Simulation summary

A Si-on-Ge substitution (next to 4 Ge and 4 Zr) in Au1 Ge2 Zr1 (space group P4/nmm, No. 129) (1-in-16 replacement) was studied in r²SCAN+D3(BJ), where its density of states within about 0.4 eV of the Fermi energy equals 0.409 states/eV per atom.
A Bi-on-Ta substitution in Co1 Ta2 (space group I4/mcm, No. 140) (1-in-16 replacement) was studied in HSEsol, where its density of states within about 0.4 eV of the Fermi energy equals 0.626 states/eV per atom.
Within DFT (PBEsol), Co2 La9 Sn3 (space group P-3m1, No. 164) is found to have a density of states within about 0.4 eV of the Fermi energy of 0.860 states/eV per atom.
Within PBEsol+SOC, Co2 Ni1 (space group I41/amd, No. 141) is found to have a density of states within about 0.4 eV of the Fermi energy of 1.092 states/eV per atom, a maximum spin magnetic moment on a single atom of 1.637 Bohr magnetons and a highest atom-resolved orbital moment m_L in absolute value of 0.068 Bohr magnetons.
Within r²SCAN+SOC, an In-on-Ag substitution (next to 8 Ag and 4 Au) in Ag3 Au2 (space group I4/mmm, No. 139) (1-in-15 replacement) is found to have a density of states within about 0.4 eV of the Fermi energy of 0.258 states/eV per atom.
A Fe-on-Mo substitution in Mo2 Nb1 Ti1 (space group P4/mmm, No. 123) (1-in-16 replacement) was studied in r²SCAN-L, where its density of states within about 0.4 eV of the Fermi energy equals 1.139 states/eV per atom.
Within hybrid DFT (HSE06), a neutral Si antisite on the Ge site (next to 2 C) in ordered Ge1.5Si2.5C3 (space group Cm, No. 8) (calculated in a cell of 42 atoms) is found to have a density of states within about 0.4 eV of the Fermi energy of 0.099 states/eV per atom.
Within DFT (PBEsol), a Mo-on-Cr substitution in Cr1 Rh3 (space group Pm-3m, No. 221) (1-in-8 replacement) is found to have a density of states within about 0.4 eV of the Fermi energy of 0.981 states/eV per atom, a spin polarisation in the vicinity of the Fermi level of 33.03 %, a M_tot per cell of 8.98 Bohr magnetons and a maximum spin magnetic moment on a single atom of 1.858 Bohr magnetons.